Simulation summary

Crystal; System; Functional; Remark; Result
gaseous Os(CO)5; -; PBE0-D3(BJ); -; "shortest Os–C bond distance between the central atom and a ligand 1.936 Å; d_max(Os-C), center to ligand 1.952 Å; partial charge on the central Os from IAO population analysis 0.62 e; QTAIM charge on the central Os 0.91 e"
amorphous Si3N4 with 4.3 NH2 and 4.3 NH per nm²; "RuO4 adsorbed on a full inhibitor layer of octylphosphonic acid (bound by OctPO3H2 + NH2* → PC8H18O3* + NH3; 4.3 per nm²), less one molecule per cell,, 1.16 nm² cell"; HSE06-D3(BJ)//r2SCAN+rVV10; "not checked against measurements; one patch of a glass that a learned potential made; the reference layer relaxed to a lower form; the slab has a lower form"; molecular adsorption energy (negative if bound) -0.37 eV